{"compound": "dried amorphous SiO2, with strained, exposed Si and 1.4 free OH per nm²", "system": "Si3H8 adsorbed, 1.45 nm² cell", "method": "transition-state theory on optB88-vdW//r²SCAN+rVV10", "remark": "not checked against measurements; one patch of a glass that a learned potential made; the slab has a lower form", "Arrhenius activation energy of molecular desorption (250 °C) [eV]": 0.66, "log10 of the rate constant of molecular desorption in s⁻¹ (150 °C)": 9.2, "log10 of the rate constant of molecular desorption in s⁻¹ (250 °C)": 10.8, "log10 of the rate constant of molecular desorption in s⁻¹ (350 °C)": 11.8, "log10 of the rate constant of molecular desorption in s⁻¹ (450 °C)": 12.5}